Calculated properties

| Compound | Space group | Case | Functional | Result |
|---|---|---|---|---|
| ordered Ba₀.₅Sr₀.₅CuSi | P3̄m1 | - | r²SCAN | a 4.133 Å; c 9.684 Å; density ρ 4.731 g/cc; mean nearest-neighbour distance 2.722 Å; minimum nearest-neighbour distance 2.386 Å |
| Mg₄TiPt₅(110) | P4/mmm | 8.3 Å thick | PET-OMAD-S (machine-learned potential) | γ_surf 1.54 J/m^2 |